Computed values

1. Y$_4$Rh$_7$Sn$_6$ (Im$\bar{3}$m): DFT-r2SCAN reflectivity at 450 nm 51 %, reflectivity at 550 nm 50 %, reflectivity at 633 nm 58 %, reflectivity at 650 nm 58 %